First-principles data

Compound, Symmetry, Method, Real dielectric function ε_1(633 nm), Imaginary part of the dielectric function at 633 nm
tetragonal LaIr2SnSb, No. 129, DFT-r2SCAN, 1.4, 15
Ag4Bi3InS8, R-3m, DFT-r2SCAN, 20, 8.3
face-centered cubic praseodymium, -, DFT-r2SCAN, -9.9, 17
cubic CuTi2S4, -, DFT-r2SCAN, 7.1, 9.4
orthorhombic Hf2Ir5Sn, No. 55, DFT-r2SCAN, 16, 24
cubic MnCoNiGe, No. 216, DFT-r2SCAN, 15, 17
orthorhombic Sr3Zn2Al3, No. 63, DFT-r2SCAN, -0.71, 17
tetragonal MnCo2InC, No. 123, DFT-r2SCAN, 6.6, 18
cubic ZrMnCu4, No. 216, DFT-r2SCAN, -1.9, 22
hexagonal YSc6Mg, No. 187, DFT-r2SCAN, -1.6, 18
tetragonal Rh5Ga4Ge, No. 123, DFT-r2SCAN, 2.3, 16
monoclinic Ag6ZnGa2, No. 12, DFT-r2SCAN, -19, 13
Ca2Pd4SnSi3, P-4m2, DFT-r2SCAN, -12, 12
hexagonal MgWB4, No. 191, DFT-r2SCAN, -4.8, 15
CsCl-type MgPd, Pm-3m, DFT-r2SCAN, -9.2, 8.0
tetragonal VNi9Ge2, No. 123, DFT-r2SCAN, -11, 31
CaCu5-type NdIr5, -, DFT-r2SCAN, -15, 22
tetragonal Sr2ScMg3Sn4, No. 115, DFT-r2SCAN, 7.3, 17
CoPd2Al8, C2/m, DFT-r2SCAN, -0.12, 21
tetragonal Sc2CoAl8, No. 123, DFT-r2SCAN, 6.7, 26
orthorhombic HfIrGe, No. 62, DFT-r2SCAN, 10, 22
tetragonal YHf2Rh2, No. 139, DFT-r2SCAN, 1.2, 19
cubic Ti2TcRu, No. 225, DFT-r2SCAN, 31, 31
tetragonal Ba2Au3AlGe4, No. 115, DFT-r2SCAN, 2.4, 16
hexagonal SrPt4Ga6, No. 187, DFT-r2SCAN, -12, 16
tetragonal YMg3Pd12, No. 123, DFT-r2SCAN, -0.83, 17
tetragonal Sr2Rh3IrGa4, No. 115, DFT-r2SCAN, -8.1, 20
monoclinic ScTeSe4, No. 12, r2SCAN+rVV10, 14, 5.2
LaMg8Sb6, R-3, r2SCAN+rVV10, 15, 2.7
monoclinic MgPdZn3, No. 11, DFT-r2SCAN, -17, 17
β-SrSi2, I41/amd, DFT-r2SCAN, -3.5, 11
rhombohedral Li(O2)4, No. 166, r2SCAN+rVV10, 2.1, 0.03